DFT results

| crystal | symmetry | method | result |
|---|---|---|---|
| full-Heusler Ni₂MnAl | - | DFT (r2SCAN) | volume 12.0 Å³ per atom |
| lanthanum tantalate (LaTaO₄) | I4₁/amd, No. 141 | DFT-PBE | magnetic moment 0.00 μB per atom |